Calculated properties

| Formula | Symmetry | Theory | Remark | net magnetic moment μ [μB/atom] |
|---|---|---|---|---|
| LaCu31O48 | R3 | r²SCAN+U | - | 0.03 |
| In3La | Pm-3m | r2SCAN | - | 0.00 |
| MoSi2-type ReSi2 | - | r2SCAN | - | 0.00 |
| Ga2MgGeP4 | Pmn21 | r2SCAN | - | 0.00 |
| MgLa2BaSe5 | I4/mcm | HSE06 | - | 0.00 |
| SnMnRu2 | Cmcm | r2SCAN | - | 0.00 |
| In7Te10 | R32 | r²SCAN+rVV10 | - | 0.00 |
| NaBi3Ge5O18S | P1 | r²SCANh | - | 0.00 |
| ZrSm2PbO7 | Pmm2 | r2SCAN | 4f moments left out | 0.00 |
| MnHgO3 | P-1 | r²SCAN+U | - | 0.00 |
| AuBeF7 | P3 | r²SCAN+rVV10 | - | 0.00 |
| MgTe | R-3 | r²SCAN+rVV10 | - | 0.00 |
| SnPbCo2W2Ta2 | Cmcm | r2SCAN | - | 0.00 |
| LiSiBO4 | I-4 | r2SCAN | - | 0.00 |
| Sn2ZrN4 | Imma | r²SCAN+rVV10 | - | 0.00 |
| Cu11As | P-3m1 | r2SCAN | - | 0.00 |